Calculated properties

According to r2SCAN, Ti3Nb2Mo intermetallic in #11 (remark: +1.50 eV and +1.64 eV on other faces) has an E_ads(H) − E_ads(OH) (r²SCAN) of 1.36 eV.